Simulation summary

Calculations on cubic perovskite rubidium zinc fluoride [Pm3̄m, #221] with r2SCAN+D3(BJ) (remark: doubtful) yield a harmonic mean of the directional hole effective masses of 1.211 mₑ.